First-principles data

r²SCAN predicts that an O atom (bonded to 3 Ga; 2.18 Å from the defect) at an O vacancy holding one H (charge +1; as H on metal; the missing O was bonded to 3 Ga; nearest metals Ga at 1.6 Å, Ga at 1.9 Å, Ga at 2.3 Å, Ga at 3.2 Å and Ga at 3.6 Å) in a-GaZnO (Ga:Zn = 5:1) (remark: such values missed their lab check; a learned potential made the glass; includes a lasting rearrangement of the glass) has a C_Q (e²qQ/h) of ¹⁷O of 5.44 MHz and an EFG tensor asymmetry of 0.43.
r²SCAN predicts that an O atom (bonded to 3 In and 1 Ga at 1.87 to 2.32 Å) in a-InGaZnO (In:Ga:Zn = 3:2:1) (defect-free quenched configuration #7) (remark: such values missed their lab check; a learned potential made the glass) has a C_Q (e²qQ/h) of ¹⁷O of 4.35 MHz and an EFG tensor asymmetry of 0.57.